DFT results

Within ωB97M-V/SMD//B3LYP-D4, the first transition state in the aqueous cleavage of the Cd-Se bond of Cd(OH)(H2O)2-SeH (a cluster model of CdSe) by HBr (3 further explicit waters, etchant at 1 mol/L, its parts already together, a path on which the metal first binds the new group; at this point: Cd-Br forms) is found to have a Wiberg index of the scissile Cd–Se bond to the leaving group of 0.39, a q_IAO(central Cd) of 1.46 e, a q_IAO(leaving Se) of -0.73 e and a Wiberg bond order (WBO) of the forming cadmium–bromine bond of 0.07.